Computed values

* N on O's site with added H near the interface of amorphous Al2O3 on β-Ga2O3(-201), 5.9 Å into the β-Ga2O3 from interface 1: HISS (remark: one site in one model; shallow levels aren't counted; its depth differs with its charge) stable charge with the Fermi level at the VBM of β-Ga2O3 1 e, stable charge with the Fermi level at the CBM of β-Ga2O3 0.00 e